Calculated properties

the reaction Ni(Me-amd)2* → Ni(Me-amd)* + Me-amd* on Al-terminated Ni2Al3(10-11), Me-amd: N,N'-dimethylacetamidinate
functional: optB88-vdW//rev-vdW-DF2
remark: the same calculation in rev-vdW-DF2 missed its lab check; no saddle, as the path falls straight to the products
energy of the proposed path's top above the adsorbed reactant: 0.08 eV
energy of the proposed path's top relative to the gas-phase reactant: -5.47 eV

ethylcyclopentadienyl elimination step Al(N(CH3)2)(EtCp)* ⟶ Al(N(CH3)2)* + EtCp* on a NiAl(110) slab with mixed Al/Ni termination
functional: rev-vdW-DF2
remark: this method missed its lab check; no saddle was found on the path
energy of the proposed path's top above the adsorbed reactant: 0.96 eV

SiH3N(CH3)2* dissociation to SiH2N(CH3)2* + H* on the (10-12) face of Si-terminated TaSi2 carrying 3.9 N(CH3)2 per nm², 1.53 nm² of surface per periodic cell
functional: r2SCAN+rVV10//rev-vdW-DF2
remark: the same calculation in rev-vdW-DF2 missed its lab check on clean surfaces' barriers; an adsorbed state may be short-lived; it may split as it lands; the layer rearranges into a higher form than its reference, and a lower one may exist; no saddle, as the path falls straight to the products; the top lies below the separated reactants or products
energy of the proposed path's top above the adsorbed reactant: -0.16 eV

Cl transfer from adsorbed SiHCl2 to the Si/Ti-terminated C54-TiSi2(131) surface (unit cell with a < b < c) to give SiHCl* and Cl*
functional: RPBE//rev-vdW-DF2
remark: no saddle, as the path falls straight to the products; the top lies below the separated reactants or products
energy of the proposed path's top above the adsorbed reactant: -0.17 eV

adsorbed AlH(CH3)2Cl → adsorbed Al(CH3)2Cl + adsorbed H on θ-CuAl2(101) with Al/Cu termination
functional: RPBE//rev-vdW-DF2
remark: a bond is so stretched that an adsorbate may be little more than its pieces; no saddle was found on the path
energy of the proposed path's top above the adsorbed reactant: 0.33 eV

the reaction Al(CH3)3* → Al(CH3)2* + CH3* on Al-terminated Al3Ti(110) precovered with 3.6 N(CH3)2 per nm², 1.4 nm² cell
functional: r2SCAN+rVV10//rev-vdW-DF2
remark: the same calculation in rev-vdW-DF2 missed its lab check on clean surfaces' barriers; an adsorbed state may be short-lived; it may split as it lands; the layer rearranges into a higher form than its reference, and a lower one may exist; the barrier may be far too high, as the top wasn't joined to the reactant; no saddle, as the path falls straight to the products; further bonds break past the saddle
energy of the proposed path's top above the adsorbed reactant: 0.95 eV

the reaction Al(N(CH3)2)I2* → Al(N(CH3)2)I* + I* on Al-terminated D023-ZrAl3(110)
functional: rev-vdW-DF2
remark: this method missed its lab check; no saddle was found on the path; the top lies below the separated reactants or products
energy of the proposed path's top above the adsorbed reactant: -0.07 eV
energy of the proposed path's top relative to the gas-phase reactant: -2.91 eV

reaction Ru(Me-amd)2(CO)2* → Ru(Me-amd)2(CO)* + CO* on Ru(10-15) precovered with 5.9 Si per nm², 1.69 nm² cell, Me-amd: N,N'-dimethylacetamidinate
functional: rev-vdW-DF2
remark: this method missed its lab check on clean surfaces' barriers; an adsorbed state may be short-lived; no saddle, as the path falls straight to the products
energy of the proposed path's top above the adsorbed reactant: 0.02 eV

the reaction AlH3(N(CH3)3)* → AlH2(N(CH3)3)* + H* on Al-terminated RuAl(100) precovered with 13.0 F per nm², 1.07 nm² cell
functional: optB88-vdW//rev-vdW-DF2
remark: the same calculation in rev-vdW-DF2 missed its lab check on clean surfaces' barriers; the layer rearranges into a higher form than its reference, and a lower one may exist; an adsorbed state may be short-lived; the surface itself rearranges; no saddle, as the path falls straight to the products; the top lies below the separated reactants or products
energy of the proposed path's top above the adsorbed reactant: -0.07 eV

Si2H6* → 2SiH3* step on Si-terminated CoSi2(111) + 9.9 Cl/nm², 1.12 nm² of surface per periodic cell
functional: optB88-vdW//rev-vdW-DF2
remark: the same calculation in rev-vdW-DF2 missed its lab check on clean surfaces' barriers; the surface itself rearranges; the layer has a lower arrangement that the search missed; the layer rearranges into a higher form than its reference, and a lower one may exist; may include a further rebuilding of the surface; no saddle, and the path may rise further
energy of the proposed path's top above the adsorbed reactant: 4.21 eV

Pt(CH3)(a) → Pt(a) + CH3(a) on the (111) face of platinum
functional: optB88-vdW//rev-vdW-DF2
remark: the same calculation in rev-vdW-DF2 missed its lab check; the barrier may be far too high, as the top wasn't joined to the reactant; no saddle, as the path falls straight to the products
energy of the proposed path's top above the adsorbed reactant: 0.64 eV

the reaction SiHBr* → SiH* + Br* on Mo(321)
functional: r2SCAN+rVV10//rev-vdW-DF2
remark: the same calculation in rev-vdW-DF2 missed its lab check; no saddle, as the path falls straight to the products
energy of the proposed path's top above the adsorbed reactant: 0.14 eV